We ran hybrid DFT (HSE06) on Ba₄AsTe₂I [I4/mmm, no. 139] and found that its computed band gap is 1.38 eV.
We ran DFT-LDA on GaZnRhIr [F-43m, no. 216] and found that its computed band gap is 0.00 eV.
When ZnAl2O4 spinel [Fd-3m] (+2.4% biaxial strain in the (111) plane) is calculated with evGW0@PBEsol, the computed band gap is 6.32 eV.
We ran hybrid DFT (HSE06) on Zr2Ir2SnAl [P-6m2] (on the lattice of Zr2Ir2GaAl) and found that its computed band gap is 0.00 eV.
When ordered SnS₀.₂Se₀.₆Te₀.₂ [I4mm, no. 107] (at 0.5 gigapascals) is calculated with hybrid DFT (HSE06), the computed band gap is 0.18 eV.
When SnCsI₂Br [Pmmm, no. 47] is calculated with optB88-vdW, the computed band gap is 1.69 eV. Experimentally, SnCsI2Br (phase not stated) has an optical gap of 1.37 eV (Tauc plot).
We ran sX-LDA on CaLa2O4 [Fd-3m] and found that its computed band gap is 4.97 eV.
When Ca2ZnWO6 [R3] is calculated with DFT (PBEsol), the computed band gap is 3.22 eV.
We ran DFT-LDA on LiNCO [Cmcm] and found that its computed band gap is 5.12 eV.
When Al₅Cu₆Ta [Cmmm, no. 65] is calculated with mBEEF, the computed band gap is 0.00 eV.
We ran hybrid DFT (HSE06) on Cd₇Gd₃ [Cmmm, no. 65] and found that its computed band gap is 0.00 eV.
When MgPbF₄ [Cmcm, no. 63] is calculated with MS-B86bl, the computed band gap is 5.40 eV.
When Al₂NiS₄ [C2/m, no. 12] is calculated with DFT (PBEsol), the computed band gap is 0.35 eV.
When AlGa₂Ni₄Lu [R-3m, no. 166] (+0.5% isotropic strain within the (10-10) plane) is calculated with hybrid DFT (HSE06), the computed band gap is 0.00 eV.
We ran hybrid DFT (HSE06) on InGa2Se4 [P-42m] (+1.2% biaxial strain in the (100) plane) and found that its computed band gap is 0.00 eV.
We ran DFT (r2SCAN) on Co₅IrWTa [Amm2, no. 38] and found that its computed band gap is 0.00 eV.
We ran hybrid DFT (HSE06) on AuAgTa₃ [Fmm2, no. 42] (ordered Fmm2 structure) and found that its computed band gap is 0.00 eV.
When SnRh [Pnma, no. 62] (-1.2% isotropic strain within the (100) plane) is calculated with DFT (r2SCAN), the computed band gap is 0.00 eV.
When GdAlH6 [R-3m] (on the lattice of PrAlH6) is calculated with sX-LDA, the computed band gap is 2.35 eV.
When Ni₂CaO₃ [Pmmn, no. 59] (at the lattice parameters of CaCu₂O₃) is calculated with PBEsol+DMFT, the computed band gap is 2.19 eV.
We ran DFT (PBEsol) on SnMgPb₂Te₄ [R3m, no. 160] (at the lattice parameters of Pb₂CdSnTe₄) and found that its computed band gap is 0.33 eV.
We ran DFT (r2SCAN) on SnTiPt2Se8 [P2/m] (remark: doubtful: the gap is so narrow that the bands may be crossed or inverted) and found that its computed band gap is 0.14 eV.
When Ba2LuBiO6 [Fm-3m] is calculated with hybrid DFT (HSE06), the computed band gap is 3.60 eV.
When Cu₂Pt₃Mo [P4/mmm, no. 123] (-1% isotropic strain within the (001) plane) is calculated with vdW-DF-C09, the computed band gap is 0.00 eV.
We ran AM05 on CaZnPH [R-3m] and found that its computed band gap is 0.52 eV.
When Ga₂CaSe₂Te₂ [Cccm, no. 66] is calculated with DFT (PBEsol), the computed band gap is 0.86 eV.
When AuNb₈ [I4/mmm, no. 139] (+2% isotropic strain within the (001) plane) is calculated with optB88-vdW, the computed band gap is 0.00 eV.
We ran revTPSS on ordered Ge₀.₅Sn₀.₅Te [P4/mmm, no. 123] (strained +4.5% in shear between [001] and [110]) and found that its computed band gap is 0.00 eV.
We ran HSE12 on magnesium germanium phosphide (MgGeP₂) [I-42d, no. 122] and found that its computed band gap is 2.35 eV. When MgGeP2 (sphalerite, F-43m) is measured, the band gap is 2.0 eV.
When WRbCsO₄ [I-4, no. 82] is calculated with DD-r2SCANH, the computed band gap is 8.52 eV.
When In₃ScS₆ [R32, no. 155] (R32 ordering, 50% unlike pairs) is calculated with HSE12s, the computed band gap is 2.22 eV.
We ran LDA+U on NiAgB2F8 [P-3m1] and found that its computed band gap is 0.00 eV.